Calculated properties

Within r2SCAN+rVV10//rev-vdW-DF2, Ru(cymene)(tmm) adsorbed on Ru(0001) precovered with 7.5 NH per nm² (1.59 nm² cell, cymene: p-cymene, tmm: trimethylenemethane) (remark: the same calculation in rev-vdW-DF2 missed its lab check on clean surfaces; the layer has a lower arrangement that the search missed; it binds differently on the clean surface) is found to have a change in adsorption energy from the clean surface (positive if weaker) of 1.09 eV.

Within PBEsol, the band of the Si-O stretch of OH bonded to Si (mixed with the bend of OH bonded to Si; motion of the slab's own bonds; 5 modes per cell) at the reacting site before the step Hf-O-H* + AlMe3 → Hf-O-AlMe2* + CH4 (earlier: HfCl4 binds at O-H and loses Cl as HCl, then H2O replaces the grafted group's Cl with OH, releasing HCl (three times)) on (101)-oriented alpha-cristobalite SiO2 with 4.9 Q3 Si-OH surface sites per nm² (computational cell 1.6 nm² in area) (remark: such values missed their lab check in r2SCAN+rVV10) is found to have a harmonic wavenumber (intensity-weighted mean) of 919 cm-1.

An O atom (bonded to 1 Ga and 2 Zn; 3.82 Å from the defect) at an O vacancy with one H 4.0 Å away (charge -1; as H on metal; the missing O was bonded to 1 Ga and 2 Zn; the metals nearest to the vacant site are Zn at 1.4 Å, Zn at 1.7 Å, Ga at 2.1 Å, Ga at 3.1 Å and Zn at 3.2 Å) in amorphous oxide of Ga and Zn in the atomic ratio 1:2 was studied in r2SCAN (remark: such values missed their lab check; a learned potential made the glass; metals trap two of the electrons, and in HSE06 such forms are almost never as stable as charge +1), where its quadrupole coupling C_Q of ¹⁷O equals 4.47 MHz and its field-gradient asymmetry η equals 0.24.

Within r2SCAN+rVV10, the reaction N-TaCl4* + N2H4 → N-TaCl3(NHNH2)* + HCl (co-reactant's ligand exchange; following N-H* + TaCl5 → N-TaCl4* + HCl; the grafted Ta is bonded to one N of the surface; one surface proton has also moved) on β-Si3N4(0001) with respective NH2 and NH surface densities of 6.0 and 6.0 nm⁻² (simulation box cross-sectional area: 1.50 nm2) (remark: other bonds change too) is found to have a computed gap of the thin slab with its surface states (after the step, with any gaseous product gone) of 2.05 eV.

Within r2SCAN+rVV10 on r2SCAN geometries, cleavage through a sheet of Ga on Mo sites in the (100) plane of Mo (space group Im-3m) (1 Ga per 4 primitive in-plane unit cells (planar density 2.52 × 10¹⁴ cm⁻²), electrically neutral cell, fracture plane between layers initially 1.58 Å apart) (remark: not checked against measurements; r2SCAN probably overstates the clean faces' magnetism) is found to have a relaxed work of separation (both faces together) of 6.73 J/m².

polar orthorhombic (Pca21) Hf0.5Zr0.5O2 with La on 3.12% of the cation sites and F on 1.56% of the anion sites (stress-free, one quasi-random Zr16Hf15LaO63F cell, uniform polarization reversal with the polar and spacer layers swapping roles) was studied in PBEsol (remark: the same calculation in r2SCAN+rVV10 missed its lab check; another path to the same state is lower; real films switch at far lower fields), where its intrinsic coercive field from the path's steepest slope (forward) equals 15.0 MV/cm and its intrinsic coercive field from the path's steepest slope (backward) equals 12.7 MV/cm.

Within r2SCAN+rVV10, initially bare monoclinic HfO2(-111), after adsorbing 1.5 HBr per nm² (1.31 nm² cell) is found to have a highest occupied level of the slab's upper half (relative to vacuum) of -6.99 eV and a lowest unoccupied level of the slab's upper half (relative to vacuum) of -2.62 eV.

Within DD-PBE0 on HSE06 geometries, Si on Al's site next to a vacancy of Al in wurtzite AlN (space group P63mc) (charge +1, spin 3/2, about C1 symmetry, nucleus: Al with 4 N at 1.87 to 1.89 Å, 1.87 Å from the atom with the most spin) (remark: the ground state is unsure; the sign means little, as η is near 1) is found to have a quadrupole coupling eQVzz/h of ²⁷Al of -2.76 MHz.

The Mg–vacancy pair (Mg_C–V_C) in diamond (C) (charge -1, spin 3/2, about C2h symmetry, nucleus: C with 3 C at 1.49 to 1.51 Å and 1 Mg at 2.09 Å, with the most spin, mean of 4 alike) was studied in PBEsol on HSE06 geometries (remark: the ground state is unsure; not a gapped ground state in this method), where its isotropic ¹³C hyperfine coupling a equals 37.1 MHz, its axial ¹³C hyperfine coupling b (A∥ = a + 2b) equals 14.2 MHz and its net spin on the atom (in its Voronoi cell) equals 0.378 electrons.

the exchange reaction Al(C2H5)F2(g) + Zn(C2H5)2(g) → Al(C2H5)2F(g) + Zn(C2H5)F(g) was studied in PW6B95-D3(BJ)//ωB97X-D3(BJ) (remark: not checked against measurements), where its reaction enthalpy at 298 K equals 74.3 kJ/mol.

Within ωB97X-D3(BJ), gaseous Pt(CO)3(PMe3) (name: tricarbonyl(trimethylphosphine)platinum) is found to have a Pt-C distance (center to ligand) of 1.954 Å, a Pt-P distance of 2.328 Å, a C-Pt-C angle of 113 degrees and a C-Pt-P angle of 106 degrees.

a single Hf adatom on bare WC(0001), ending in W was studied in rev-vdW-DF2 (remark: the same calculation in r2SCAN+rVV10 missed its lab check on barriers), where its hopping diffusion barrier in the easiest direction equals 0.157 eV.